Computed values

crystal & system & functional & remark & log10 of the high-pressure-limit rate constant (cm³ molecule⁻¹ s⁻¹) at 100 °C & log10 of the high-pressure-limit rate constant (cm³ molecule⁻¹ s⁻¹) at 200 °C & log10 of the high-pressure-limit rate constant (cm³ molecule⁻¹ s⁻¹) at 300 °C & log10 of the high-pressure-limit rate constant (cm³ molecule⁻¹ s⁻¹) at 400 °C \\
\hline
gas-phase reaction Hf(CH3O)3Cp + cyclo[CH2SiH2CH2SiH2] → Hf(CH2SiH2CH2SiH2(cyclo[CHCHCHCHCH]))(CH3O)3 & second reactant: a molecular model of a carbosilane ring of two Si; surface modeled: a low-k organosilicate & transition-state theory with Eckart tunneling on r2SCAN-D4//ωB97X-D3(BJ) & not checked against measurements; another of the model's groups binds in the highest saddle, which may lie too low & -40.0 & -35.0 & -31.6 & -29.3 \\
vapor-phase reaction of Rh(CH$_{2}$CHCH$_{2}$)$_{3}$ with SiH$_{3}$N(CH$_{3}$)$_{2}$ to form Rh(CH$_{2}$CHCH$_{2}$)$_{2}$(N(CH$_{3}$)$_{2}$) and SiH$_{3}$CH$_{2}$CHCH$_{2}$ & - & transition-state theory with Eckart tunneling on PW6B95-D3(BJ)//ωB97X-D3(BJ) & not checked against measurements & -33.8 & -30.4 & -28.1 & -26.4 \\